First-principles data

LaRh9Sc2 (space group C2/m), (100) facet, 12.6 Å slab by rVV10 (remark: doubtful: it includes the strain energy of another functional's geometry) => surface energy 2.00 J/m²